First-principles data

Mo3Au2 (I4/mmm) by r2SCAN meta-GGA → formation energy from the elements 0.19 eV/atom